DFT results

PBE+D3(BJ) run on CuZnAsBr (R3m), sheet, 4 layers (remark: doubtful) finished: electron work function = 4.98 eV
PBEsol run on HfTiGe2Si2 (C2) finished: a-axis lattice constant = 4.994 Å, lattice parameter b = 8.526 Å, c-axis length = 5.058 Å, D_calc = 7.582 g cm⁻³, mean nearest-neighbour (NN) spacing = 2.617 Å, cell angle beta (conventional cell) = 119.5 deg
rev-vdW-DF2 run on MoTaSe₃Te (#156), neutral antisite tellurium on the selenium sublattice (site 3 of 3), 24-atom cell (remark: doubtful) finished: electronic density of states near the Fermi level (within about 0.4 eV) = 0.433 states/eV per atom
PBE run on Pb₃C₂Ge (#156) finished: atomic volume = 23.6 Å3/atom
r2SCAN run on Fe₄SrBaP₃Br₃ (#38) finished: net magnetic moment μ = 1.01 μB/atom
PBE run on Hf3ZrO8 (I-42m), neutral H interstitial, 24-atom cell (remark: doubtful) finished: total spin magnetic moment of the cell = 0.238 μB, maximum local spin moment = 0.041 μB
HSE06@PBE run on Al₂CS(112̄0) (#160), 6.9 Å film finished: IP = 5.38 eV
revPBE run on CaBaF₄(112̄0) (#166), 6.2 Å film finished: IP = 5.73 eV
HSE06@PBE run on In₂SeS(100) (#31), 8.2 Å film finished: calculated direct band gap = 2.048 eV
PBEsol run on Al₈Cu₂PtIr (#89) (remark: doubtful: it includes the strain energy of another functional's geometry) finished: ΔH_mix relative to PtCuAl₄ (I422) and IrCuAl₄ (I422) = -0.245 meV/atom
PBE run on α-GeTe(112̄0), 6.3 Å film finished: IP = 5.00 eV
SevenNet-0 (machine-learned potential) run on AlKF₄(100) (#119), 14.6 Å film finished: surface energy per unit area = 0.20 J/m²
HSE06 run on SnSi₄C₅ (#160), substitutional arsenic on the carbon site (site 2 of 5), 1 in 15 finished: calculated largest eigenvalue gap in the neighborhood of the Fermi level = 1.579 eV, calculated energy gap between occupied and unoccupied states = 0.000 eV
PBE run on InGaNAs (P3m1), (11-20) surface, 5.7 Å film finished: mean nearest-neighbour (NN) spacing = 2.098 Å, extent of the slab's atomic coordinates along the surface normal = 4.625 Å, smallest interatomic separation = 1.861 Å
PBEsol run on Al₆As₄BiSb (#21) finished: directional harmonic mean hole mass ⟨1/m_h*⟩⁻¹ = 0.172 m_e, G_H = 33.57 GPa, Young's modulus (Voigt–Reuss–Hill average) = 85.45 GPa, highest Γ-point phonon frequency of the simulation cell = 361.8 1/cm, ΔH_mix relative to Al₃As₂Bi (I4̄m2) and Al₃As₂Sb (I4̄m2) = 0.596 meV/atom
PBE run on Fe₇NiN₂ (#123) finished: electronic density of states near the Fermi level (within about 0.4 eV) = 0.986 states/eV per atom, spin polarization near the Fermi level = -48.36 %, maximum local spin moment = 2.964 μB